Calculations on the (001) surface plane of monoclinic ordered Sc2Se0.5S2.5 (C2/m, No. 12) (outermost layer half a plane of S, subsurface S and Sc, from the bulk band edges) with r2SCAN meta-GGA yield a conduction band minimum below the vacuum level of 6.11 eV.

Calculations on the (001) surface plane of tetragonal ordered MgTe0.75Se0.25 (P-4m2, No. 115) (outermost layer half a plane of Mg, subsurface Te, Mg, Te, Mg and Se, from the bulk band edges) with HSE06 hybrid DFT yield a conduction band minimum below the vacuum level of 3.03 eV.

Calculations on the (11-20) surface plane of hexagonal Na3Ca3InP4 (P63mc, No. 186) (outermost layer Na (out of NaCa), subsurface P, Ca (out of NaCa) and NaCaInP2, from the bulk band edges) with HSE06 hybrid DFT yield a conduction band minimum below the vacuum level of 1.18 eV.

With r2SCAN meta-GGA, we obtain for the (10-1) surface plane of monoclinic ordered Hf0.5Zr0.5O2 (P21, No. 4) (outermost layer 2 O, subsurface O, from the bulk band edges) a conduction band minimum below the vacuum level of 1.65 eV.

With r2SCAN meta-GGA, we obtain for the (101) surface plane of orthorhombic KY(SeO3)2 (Pnma, No. 62) (outermost layer O, subsurface 2 K, from the bulk band edges) a conduction band minimum below the vacuum level of 1.03 eV.

With r2SCAN meta-GGA, we obtain for the (110) surface plane of antifluorite magnesium methanide (outermost layer Mg2C, subsurface Mg2C, from the bulk band edges) a conduction band minimum below the vacuum level of 3.05 eV.

With r²SCAN+rVV10, we obtain for the (110) surface plane of tetragonal MgHgCd2S4 (I-42m, No. 121) (outermost layer Cd2S2, subsurface MgHgS2, from the bulk band edges) a conduction band minimum below the vacuum level of 4.76 eV.

With r²SCAN+U, we obtain for the (010) surface plane of β-dinickel diphosphate (outermost layer Ni, subsurface 2 O, from the bulk band edges) a conduction band minimum below the vacuum level of 3.15 eV.

Calculations on the (001) surface plane of triclinic Y2SiO4(CO3) (P-1, No. 2) (outermost layer 2 O, subsurface O, from the bulk band edges) with HSE06 hybrid DFT yield a conduction band minimum below the vacuum level of 1.08 eV.

With r2SCAN meta-GGA, we obtain for the (100) surface of TiSi2O6 (C2/c) (ending in O over Ti, from the bulk band edges) a conduction band minimum below the vacuum level of 4.51 eV.

Calculations on the (11-1) surface plane of α-KMo2O2(PO4)(P2O7) (outermost layer half a plane of K, subsurface O, from the bulk band edges) with HSE06 hybrid DFT yield a conduction band minimum below the vacuum level of 2.87 eV.

Calculations on the (110) surface plane of monoclinic Gd11Y5O24 (C2, No. 5) (outermost layer YO3, subsurface 2 Gd, from the bulk band edges) with HSE06 hybrid DFT yield a conduction band minimum below the vacuum level of 0.27 eV.

Calculations on the (010) surface of Sr3CuIrO6 (C2/c) (ending in Sr2O2 over Sr, from the bulk band edges) with HSE06 hybrid DFT yield a conduction band minimum below the vacuum level of 1.60 eV.

Calculations on the (100) surface of C18H28Cl4N4O10S2Zn (P-1) (ending in H over H (out of CH2), half a plane of H, C, CH (out of CH2) and H, from the bulk band edges) with r²SCAN+rVV10 yield a conduction band minimum below the vacuum level of 2.12 eV.

With r²SCAN+U, we obtain for the (10-14) surface plane of α-ferric fluoride (outermost layer F, subsurface FeF, from the bulk band edges) a conduction band minimum below the vacuum level of 7.14 eV.

Calculations on the (011) surface plane of orthorhombic La3Gd5O12 (I212121, No. 24) (outermost layer GdO2, subsurface O and 2 La, from the bulk band edges) with r2SCAN meta-GGA yield a conduction band minimum below the vacuum level of 0.56 eV.

Calculations on the (100) surface plane of orthorhombic CaLaFe2O6 (Pmn21, No. 31) (outermost layer CaLaO2, subsurface 2 O, from the bulk band edges) with r2SCAN meta-GGA yield a conduction band minimum below the vacuum level of 2.77 eV.

With r2SCAN meta-GGA, we obtain for the (011) surface plane of monoclinic Y2IrO6 (P21/c, No. 14) (outermost layer O, subsurface Y, O and O, from the bulk band edges) a conduction band minimum below the vacuum level of 4.63 eV.

Calculations on the (100) surface plane of tetragonal Sr4SnSe5 (I4, No. 79) (outermost layer SnSe, subsurface SrSe, from the bulk band edges) with HSE06 hybrid DFT yield a conduction band minimum below the vacuum level of 2.42 eV.

With r²SCAN+rVV10, we obtain for the (11-1) surface plane of monoclinic Cd2Zn2TeSe3 (C2, No. 5) (outermost layer Te, subsurface CdZn, from the bulk band edges) a conduction band minimum below the vacuum level of 4.53 eV.

Calculations on the (101) surface of SrS2 (I4/mcm) (ending in half a plane of Sr over S, from the bulk band edges) with HSE06 hybrid DFT yield a conduction band minimum below the vacuum level of 1.63 eV.

Calculations on the (100) surface plane of orthorhombic Ba3Al2N4 (Pnna, No. 52) (outermost layer 2 Ba, subsurface 2 N and 2 N, from the bulk band edges) with HSE06 hybrid DFT (remark: The ionisation energy lies outside the usual range, so it may be wrong) yield a conduction band minimum below the vacuum level of -1.20 eV.

With HSE06 hybrid DFT, we obtain for the (101) surface of BeGeP2 (I-42d) (ending in half a plane of P over Be, from the bulk band edges) a conduction band minimum below the vacuum level of 3.67 eV.

Calculations on the (11-20) surface plane of rhombohedral magnesium fluorotitanate (MgTiF6) (R-3, No. 148) (outermost layer half a plane of F, subsurface half a plane of F and F, from the bulk band edges) with HSE06 hybrid DFT yield a conduction band minimum below the vacuum level of 4.87 eV.

Calculations on the (110) surface plane of orthorhombic CuAlTeSe (I212121, No. 24) (outermost layer CuAlSe2, subsurface CuAlTe2, from the bulk band edges) with r2SCAN meta-GGA yield a conduction band minimum below the vacuum level of 3.97 eV.

With HSE06 hybrid DFT, we obtain for the (110) surface of BaNiPdO4 (Imma) (ending in half a plane of Ba over 2 O, from the bulk band edges) a conduction band minimum below the vacuum level of 2.11 eV.

Calculations on the (010) surface plane of triclinic Sr2CrN3 (P-1, No. 2) (outermost layer Sr, subsurface N, from the bulk band edges) with r2SCAN meta-GGA (remark: The ionisation energy lies outside the usual range, so it may be wrong) yield a conduction band minimum below the vacuum level of 0.60 eV.

With r2SCAN meta-GGA, we obtain for the (001) surface plane of β′-molybdic anhydride (outermost layer half a plane of O, subsurface Mo2O3, O, O, Mo2O3 and 4 O, from the bulk band edges) a conduction band minimum below the vacuum level of 6.23 eV. Experiment gives MoO3 (Pnma) an electron affinity of 6.4 eV.

With r²SCAN+rVV10, we obtain for the (110) surface plane of tetragonal barium ditelluride (BaTe2) (I4/mcm, No. 140) (outermost layer half a plane of Te, subsurface Te, from the bulk band edges) a conduction band minimum below the vacuum level of 3.90 eV.

Calculations on the (001) surface plane of danburite (CaSi2B2O8) (outermost layer CaB2O3, subsurface 2 O, from the bulk band edges) with r2SCAN meta-GGA yield a conduction band minimum below the vacuum level of 1.14 eV.

Calculations on the (102) surface plane of tetragonal NbV3O10 (P-4m2, No. 115) (outermost layer O (out of VO), subsurface O (out of NbO3), half a plane of O, VO2 (out of VO3), V and VO, from the bulk band edges) with HSE06 hybrid DFT yield a conduction band minimum below the vacuum level of 6.09 eV.

With HSE06 hybrid DFT, we obtain for the (0001) surface plane of rhombohedral ordered Ga0.25Al1.75O3 (R-3, No. 148) (outermost layer GaAl3, subsurface 12 O, from the bulk band edges) a conduction band minimum below the vacuum level of 0.09 eV.